Simulation summary

## Na2YAgI6 in R3, neutral I vacancy (4-fold site), 30-atom cell
DFT-r2SCAN results
cell spin magnetic moment: 1 Bohr magnetons
maximum site-projected spin moment: 0.268 Bohr magnetons

## wolframite-type MgMoO$_{4}$, Sc-for-Mo substitution, site fraction 1/4
DFT (LDA) results
cell spin magnetic moment: 3 Bohr magnetons
maximum site-projected spin moment: 0.693 Bohr magnetons

## monoclinic BaSr$_{2}$Mn$_{2}$Si$_{4}$O$_{14}$ in C2, monoclinic, neutral Si vacancy (site 1 of 2), 46-atom host supercell
DFT-PBEsol results
cell spin magnetic moment: 12 Bohr magnetons
maximum site-projected spin moment: 2.512 Bohr magnetons

## In6Ga2TeSe7, neutral In vacancy (site 3 of 6) in a sheet, 32-atom cell
DFT-PBEsol results
remark: doubtful
cell spin magnetic moment: 0.333 Bohr magnetons
maximum site-projected spin moment: 0.045 Bohr magnetons

## trigonal CsScCdBr$_{6}$ in P312, trigonal, S-for-Br substitution, site fraction 1/18
DFT-r2SCAN results
cell spin magnetic moment: 1 Bohr magnetons
maximum site-projected spin moment: 0.683 Bohr magnetons

## monoclinic Mg$_{2}$Cd$_{5}$STe$_{6}$ in Cm, monoclinic, neutral Cd vacancy (site 5 of 5), 28-atom host supercell
DFT-r2SCAN results
remark: doubtful: the moment doesn't fit the electron count, so bands are partly filled on this k-mesh
cell spin magnetic moment: 1.333 Bohr magnetons
maximum site-projected spin moment: 0.263 Bohr magnetons

## triclinic TlGeF$_{2}$Br in P$\bar{1}$, triclinic, neutral Tl vacancy, 30-atom host supercell
BEEF-vdW results
cell spin magnetic moment: 0.999 Bohr magnetons
maximum site-projected spin moment: 0.244 Bohr magnetons

## monoclinic ZrSe$_{3}$ in P2$_{1}$/m, monoclinic, Fe-for-Zr substitution, site fraction 1/8
DFT-r2SCAN results
cell spin magnetic moment: 4 Bohr magnetons
maximum site-projected spin moment: 3.441 Bohr magnetons

## Pb3Zr2TiO9 in Cm, Ag substituting for Pb (7-fold site), 1 in 9
SCAN+rVV10 results
cell spin magnetic moment: 0.999 Bohr magnetons
maximum site-projected spin moment: 0.327 Bohr magnetons

## tetragonal WO$_{3}$ in P$\bar{4}$2$_{1}$m, tetragonal, Au-for-W substitution, with 25% gold
DFT (LDA) results
remark: doubtful: the moment doesn't fit the electron count, so bands are partly filled on this k-mesh
cell spin magnetic moment: 0.617 Bohr magnetons
maximum site-projected spin moment: 0.141 Bohr magnetons

## trigonal Mg$_{3}$Cd$_{2}$ZnS$_{6}$ in P3m1, trigonal, Ga-for-Zn substitution, site fraction 1/4
DFT-r2SCAN results
remark: doubtful: the moment doesn't fit the electron count, so bands are partly filled on this k-mesh
cell spin magnetic moment: 0.778 Bohr magnetons
maximum site-projected spin moment: 0.183 Bohr magnetons

## tetragonal AlB$_{4}$N$_{5}$ in I$\bar{4}$, tetragonal, neutral N vacancy (3-fold site), 30-atom host supercell
DFT-r2SCAN results
cell spin magnetic moment: 1 Bohr magnetons
maximum site-projected spin moment: 0.243 Bohr magnetons

## CuI, neutral I-on-Cu antisite in a sheet, 36-atom cell
r2SCAN+D3(BJ)-ATM results
remark: doubtful: the moment doesn't fit the electron count, so bands are partly filled on this k-mesh
cell spin magnetic moment: 1 Bohr magnetons
maximum site-projected spin moment: 0.543 Bohr magnetons

## cubic Fe in Fm$\bar{3}$m, cubic, substitutional Li, site fraction 1/27
DFT-r2SCAN results
remark: doubtful: the cells may be in different spin or electronic states, so their differences needn't come from the stated change
cell spin magnetic moment: 68.82 Bohr magnetons

## rhombohedral CeMo$_{6}$S$_{8}$ in R$\bar{3}$, rhombohedral, Nb-for-Mo substitution, site fraction 1/12
DFT-HSE06 results
remark: doubtful: the moment doesn't fit the electron count, so bands are partly filled on this k-mesh
cell spin magnetic moment: 1.5 Bohr magnetons
maximum site-projected spin moment: 0.975 Bohr magnetons

## 6H-ZnS, Ni-for-Zn substitution (site 2 of 3), site fraction 1/18
DFT-PBEsol results
cell spin magnetic moment: 2 Bohr magnetons
maximum site-projected spin moment: 1.170 Bohr magnetons

## RbICl in P-1, Ba substituting for Rb, 1 in 10
DFT-r2SCAN results
cell spin magnetic moment: 1 Bohr magnetons
maximum site-projected spin moment: 0.421 Bohr magnetons

## rhombohedral Mg$_{2}$GdNi$_{9}$ in R$\bar{3}$m, rhombohedral, neutral Ni vacancy (site 3 of 3), 36-atom host supercell
DFT-r2SCAN results
remark: doubtful
cell spin magnetic moment: 29.9 Bohr magnetons

## chalcopyrite CuAlS$_{2}$ in I$\bar{4}$2d, tetragonal, Fe-for-Cu substitution, site fraction 1/8
PBEsol+SOC results
cell spin magnetic moment: 2.999 Bohr magnetons
maximum site-projected spin moment: 2.570 Bohr magnetons
largest orbital moment magnitude on any atom: 0.122 Bohr magnetons

## triclinic LiHFeAsO$_{5}$ in P$\bar{1}$, triclinic, Br-for-O substitution (site 4 of 5), site fraction 1/20
DFT-PBEsol results
remark: not the ground state
cell spin magnetic moment: 19 Bohr magnetons
maximum site-projected spin moment: 3.880 Bohr magnetons

## orthorhombic GeO$_{2}$ in Ima2, orthorhombic, Bi-for-Ge substitution, site fraction 1/12
r2SCAN+rVV10 results
cell spin magnetic moment: 1 Bohr magnetons
maximum site-projected spin moment: 0.345 Bohr magnetons

## Ca2MnO3 in P-3m1, Bi substituting for Mn, 1 in 4
optPBE-vdW results
remark: doubtful
cell spin magnetic moment: 14 Bohr magnetons

## Cu2ZnGeTe4 in I-4, Hf substituting for Zn, 1 in 4
r2SCAN+rVV10 results
remark: doubtful
cell spin magnetic moment: 0.390 Bohr magnetons
maximum site-projected spin moment: 0.162 Bohr magnetons

## triclinic NaAuI$_{4}$O$_{12}$ in P1, triclinic, Si-for-I substitution (site 2 of 4), site fraction 1/8
v2-sregTM results
cell spin magnetic moment: 1.016 Bohr magnetons
maximum site-projected spin moment: 0.224 Bohr magnetons

## cubic NaSrAs in F$\bar{4}$3m, cubic, neutral interstitial Li atom, 24-atom host supercell
DFT-r2SCAN results
remark: doubtful: the moment doesn't fit the electron count, so bands are partly filled on this k-mesh
cell spin magnetic moment: 0.794 Bohr magnetons
maximum site-projected spin moment: 0.050 Bohr magnetons

## tetragonal Ba$_{2}$YO$_{3}$F in P4/nmm, tetragonal, Rb-for-Ba substitution (5-fold site), site fraction 1/8
r2SCAN+rVV10 results
remark: doubtful: the moment doesn't fit the electron count, so bands are partly filled on this k-mesh
cell spin magnetic moment: 0.878 Bohr magnetons
maximum site-projected spin moment: 0.180 Bohr magnetons

## tetragonal V$_{2}$Pt$_{9}$Au in P4/mmm, tetragonal, Ni-for-Pt substitution (site 4 of 4), site fraction 1/18
OFR2 results
remark: doubtful
cell spin magnetic moment: 2.404 Bohr magnetons

## trigonal Ba$_{3}$HfTi$_{2}$O$_{9}$ in P$\bar{3}$m1, trigonal, neutral Ba vacancy (site 2 of 2), 30-atom host supercell
r2SCAN+D3(BJ) results
cell spin magnetic moment: 2 Bohr magnetons
maximum site-projected spin moment: 0.221 Bohr magnetons

## orthorhombic BeSiN$_{2}$, Ir-for-Be substitution, site fraction 1/8
DFT-PBEsol results
cell spin magnetic moment: 3 Bohr magnetons
maximum site-projected spin moment: 1.214 Bohr magnetons

## YScInN3 in C2, Pb substituting for In (site 1 of 2), 1 in 6
DFT (LDA) results
remark: doubtful
cell spin magnetic moment: 0.401 Bohr magnetons
maximum site-projected spin moment: 0.079 Bohr magnetons

## SnGe3O8 in C2, Al substituting for Ge (site 2 of 2), 1 in 6
MVS results
cell spin magnetic moment: 1.001 Bohr magnetons
maximum site-projected spin moment: 0.285 Bohr magnetons

## LiNbO3-type ZnSnO$_{3}$, Cd-for-Sn substitution, site fraction 1/8
r2SCAN+rVV10 results
cell spin magnetic moment: 2 Bohr magnetons
maximum site-projected spin moment: 0.236 Bohr magnetons